Task: estimate the r²SCAN result for CoFeP (F-43m).
Answer: magnetic moment 1.33 Bohr magnetons per atom

Task: estimate the r²SCAN result for Li2ZrP2 (P-3m1).
Answer: magnetic moment 0.00 Bohr magnetons per atom

Task: estimate the r2SCAN+rVV10 result for Cu2IBr (P4/nmm).
Answer: magnetic moment 0.00 Bohr magnetons per atom

Q: What does r²SCAN give for MoLi5As3 (P-1)?
A: The magnetic moment is 0.00 Bohr magnetons per atom.

Q: What does GGA-PBE give for Rh2La3Te2 (R-3m)?
A: The magnetic moment is 0.00 Bohr magnetons per atom.

Q: What does r²SCAN give for EuSc2O4 (Cmcm)?
A: The magnetic moment is 0.00 Bohr magnetons per atom.

Q: What does r²SCAN give for GaNi4Mn2Ge (P4/mmm)?
A: The magnetic moment is 1.15 Bohr magnetons per atom.

Task: estimate the GGA-PBE result for PtIrNaB2 (Fdd2).
Answer: magnetic moment 0.00 Bohr magnetons per atom

Q: What does r²SCAN give for RhOs3Si4 (R3) (remark: the magnetic order is undecided)?
A: The magnetic moment is 0.10 Bohr magnetons per atom.

Q: What does r²SCAN give for Mn5Na2Sb4 (R-3m) (remark: the magnetic order is undecided)?
A: The magnetic moment is 0.45 Bohr magnetons per atom.

Task: estimate the r²SCAN result for In2AuAgHf2 (P-4m2).
Answer: magnetic moment 0.00 Bohr magnetons per atom

Task: estimate the HSE result for BiLiF4 (Pmmn).
Answer: magnetic moment 0.00 Bohr magnetons per atom

Task: estimate the HSE result for barium metaniobate (BaNb2O6) (Pbam).
Answer: magnetic moment 0.00 Bohr magnetons per atom

Task: estimate the r2SCAN+rVV10 result for NbRbI3 (P6_3/mmc).
Answer: magnetic moment 0.00 Bohr magnetons per atom

Task: estimate the r²SCAN result for LiLa2SbO6 (P21/c).
Answer: magnetic moment 0.00 Bohr magnetons per atom

Q: What does r2SCAN+U give for LiMn3O5B (Pm)?
A: The magnetic moment is 0.00 Bohr magnetons per atom.

Q: What does r2SCANh give for YAlO3 (Pnma)?
A: The magnetic moment is 0.00 Bohr magnetons per atom.

Task: estimate the r2SCAN+rVV10 result for Na2AgHgCl6 (P21/c).
Answer: magnetic moment 0.00 Bohr magnetons per atom

Task: estimate the r²SCAN result for PdNaKAs2 (Cmcm).
Answer: magnetic moment 0.00 Bohr magnetons per atom

Task: estimate the r2SCAN+rVV10 result for silver bismuth telluride (AgBiTe2) (R3m).
Answer: magnetic moment 0.00 Bohr magnetons per atom

Task: estimate the r2SCAN+rVV10 result for N2H8ReCl6 (Fm-3m).
Answer: magnetic moment 0.00 Bohr magnetons per atom

Q: What does r2SCAN+U give for cesium hafnium chloride (Cs2HfCl6) (Fm-3m)?
A: The magnetic moment is 0.00 Bohr magnetons per atom.

Q: What does r²SCAN give for BeHPO4·H2O (Cc)?
A: The magnetic moment is 0.00 Bohr magnetons per atom.

Task: estimate the GGA-PBE result for AlYB2O6 (C2/c).
Answer: magnetic moment 0.00 Bohr magnetons per atom